PET-OMat-S (machine-learned potential) run on α-Ge3N4, -0.5% (0001) biaxial strain finished: E(ε) − E(0) = 0.684 meV/atom, mean biaxial stress (tension positive) = -1.718 GPa
GW (G0W0@PBE) run on α-quartz GeO2 finished: calculated band gap = 5.94 eV; vs measured: band gap 6.6 eV (hexagonal, quartz type)
DFT-PBEsol run on cubic ReO3, +0.5% (110) biaxial strain finished: calculated band gap = 0.00 eV; vs measured: unstrained ReO3 (Pm-3m): band gap 0 eV (metallic, no gap)
PBE0 run on CdPbS2 (I4/mcm) finished: calculated band gap = 0.92 eV
AM05 run on Ni2PtMn3Sb3 (P3m1), -2% (0001) biaxial strain finished: DOS near E_F (about ±0.2 eV) = 0.237 states/eV per atom, spin polarization around the Fermi energy = 88.23 %, maximum spin magnetic moment on a single atom = 3.600 Bohr magnetons
DFT-r2SCAN run on CdZnO2 (P4/mmm) finished: lowest q = 0 optical phonon frequency ν_opt (minus sign if imaginary) = -100.8 1/cm
DFT-PBEsol run on MnPdFe2 (P3m1) (remark: not the ground state; doubtful) finished: magnetization M = 0.41 μB per atom
DFT-HSE06 run on TiCaO3 (Pm-3m), in the unit cell of CaZrO3 finished: calculated direct band gap = 3.393 eV; vs measured: unstrained TiCaO3 (orthorhombic perovskite, Pnma): smallest direct gap 3.5 eV (Gamma-Gamma, approximate)